Computed values

We ran LDA against the same mixture relaxed again on Al4Si3O12 (space group I-42d) (compare: mixture) and found that its energy in LDA above the mixture of its competing phases is 10 meV per atom. We ran linear response in r2SCAN on Nb4BAs3 (space group P63/mmc) (spin-orbit: if heavy) and found that its electron-phonon coupling λ in r2SCAN, with any correction for spin-orbit coupling is 0.18.